Crystal; Method; Remark; Thermochemical threshold Eth(0 K) [eV]
SiF(OH) + O⁺ + 2e⁻ channel in the electron ionization of gas-phase SiOF(OH); ωB97M-V//ωB97X-D3(BJ); not checked against measurements; 19.14
gas-phase dissociative electron attachment e⁻ + HfF(NMe2)3 → Hf(NMe2)3 + F⁻; ωB97M-V//ωB97X-D3(BJ); not checked against measurements; 3.81
TaCl2Br2⁻ + Br dissociation channel of electron attachment to an isolated TaCl2Br3 molecule; ωB97M-V//ωB97X-D3(BJ); "not checked against measurements; far from the other functionals"; 0.60
gas-phase ion-pair formation e⁻ + V(OiPr)2 → V(OiPr)⁺ + OiPr⁻ + e⁻; r²SCAN-D4//ωB97X-D3(BJ); not checked against measurements; 9.37